DFT results

formula & symmetry & functional & C11 [GPa] & C12 [GPa] & C13 [GPa] & C22 [GPa] & C23 [GPa] & C33 [GPa] \\
\hline
orthorhombic Sc3Mn2RhSi3 (scandium manganese rhodium silicide) & Amm2, #38 & r2SCAN meta-GGA & 184 & 63.6 & 85.1 & 191 & 58.9 & 221 \\